Within HSE06 on r²SCAN geometries, an O atom (bonded to 2 In and 1 Zn; 3.06 Å from the defect) at an O vacancy (charge 0; the missing O was bonded to 3 In and 1 Zn; nearest metals In at 1.7 Å, Zn at 2.0 Å, In at 2.5 Å, In at 2.9 Å and In at 2.9 Å) in amorphous InGaZnO4 with a low mass density of 5.53 g cm⁻³ (remark: such values missed their lab check; a learned potential made the glass) is found to have a ¹⁷O quadrupole coupling constant (C_Q) of 5.64 MHz.